α-cristobalite SiO2(101) with 4.9 single silanols per nm², reaction O-H* + GaCl3 → O-GaCl2* + HCl (first ligand exchange), 1.63 nm² cell by r2SCAN+rVV10 (remark: charges from the smooth valence density) -> effective Bader charge at the TS geometry of the H atom taking part in the reaction 0.53 e, effective Bader charge at the TS geometry of the Ga atom taking part in the reaction 1.77 e, effective Bader charge at the TS geometry of the Cl atom taking part in the reaction -0.57 e